r2SCAN meta-GGA gives the (010) surface of La2NiSb (Pnma) (11.2 Å film) a surface energy per unit area of 1.08 J m-2.
r2SCAN meta-GGA gives a substitutional Ga impurity at the Al site (site 4 of 6) in Co<sub>7</sub>Al<sub>12</sub> (P-1) (substitution level 1/24) a substitutional energy of 0.32 eV.
DFT (PBEsol) predicts that a (001) slab of NaRhF6 (Fm-3m) (4.2 Å slab) has a magnetization M of 0.25 μ_B/atom.
EAM (force field) gives NiAg<sub>2</sub>Cu<sub>4</sub> (I4mm) (remark: doubtful: it relaxed to a cell whose proportions differ from the given one's by over 8%) a Voigt–Reuss–Hill shear modulus of 31.00 GPa, a Hill Young's modulus E<sub>H</sub> of 85.06 GPa, an elastic stiffness constant C<sub>11</sub> of 140.0 GPa, an elastic stiffness constant C<sub>12</sub> of 74.88 GPa, an elastic stiffness constant C<sub>13</sub> of 115.2 GPa and an elastic stiffness constant C<sub>33</sub> of 153.4 GPa.
r2SCAN meta-GGA gives a substitutional N impurity at the C site (next to 4 Si) in Ta<sub>2</sub>TiSi<sub>2</sub>C<sub>5</sub> (P3m1) (substitution level 1/15) a unit-cell parameter a of 3.218 Å, a lattice parameter c of 13.69 Å, an average distance from the impurity site to the 4 nearest atoms of 1.966 Å and a per-atom volume change ΔV/V<sub>0</sub> of -0.806 %.
HSE12s predicts that the (110) surface plane of Sr<sub>2</sub>P<sub>2</sub>O<sub>7</sub> (C2/m) (slab thickness = 11.4 Å) has an E<sub>vac</sub> − E<sub>CBM</sub> of 0.91 eV.
PET-OMat-S (machine-learned potential) predicts that Mg substituting for Ti in Ti2PdAl8 (P4/mmm) (1 in 8) has a substitutional energy of 1.33 eV.
r2SCAN+rVV10 gives the (010) surface plane of Ni<sub>2</sub>AlP (P2<sub>1</sub>/c) (slab thickness = 8.2 Å) a surface energy per unit area of 1.81 J m-2.
MS1 gives a neutral Al interstitial in BaPtAl6 (P4/mmm) (32-atom cell, from the pure elements) (remark: doubtful: it includes the strain energy of another functional's geometry) a defect formation energy of 0.85 eV.
r2SCAN+SOC predicts that Ge substituting for As in Ba2As (Pnma) (1 in 8) has a D(E) averaged from about 0.4 eV below to about 0.4 eV above E<sub>F</sub> of 0.686 states/eV per atom.
DFT (PBEsol) gives the (11-20) surface plane of Ti<sub>3</sub>VC<sub>2</sub>Sb<sub>2</sub> (P3m1) (slab thickness = 6.4 Å) a D(E) averaged from about 0.2 eV below to about 0.2 eV above E<sub>F</sub> of 0.614 states/eV per atom.
r2SCAN meta-GGA gives a neutral Te monovacancy (next to 2 Cd and 2 Hg) in CdHg<sub>3</sub>Te<sub>4</sub> (P-4m2) (32-site supercell) an average outward displacement of the defect's nearest neighbors of -0.190 Å and a maximum atomic displacement in the host lattice of 0.950 Å.
r2SCAN meta-GGA predicts that MnTi2S4 (C2/m) (remark: doubtful) has a unit-cell parameter a of 13.19 Å, a b-axis lattice constant of 3.478 Å, a lattice parameter c of 6.052 Å, a crystallographic density D<sub>x</sub> of 3.729 g cm⁻³, a mean nearest-neighbour distance of 2.460 Å and a lattice angle β of the conventional cell of 116.5 °.
r2SCAN+D3(BJ) predicts that a two-dimensional structure of HgNO<sub>3</sub>I (Pnma) (2 layers thick) has an E<sub>vac</sub> − E<sub>CBM</sub> of 4.06 eV.
r2SCAN meta-GGA predicts that the (010) surface of SrAgBiSe3 (P21/m) (6.3 Å film) has an ionization potential (IP) of 4.91 eV.
HSE06 hybrid DFT gives a substitutional Bi impurity at the Ge site in LaZrGe (I4/mmm) (substitution level 1/10) (remark: doubtful: it includes the strain energy of another functional's geometry) a substitutional energy of 0.09 eV.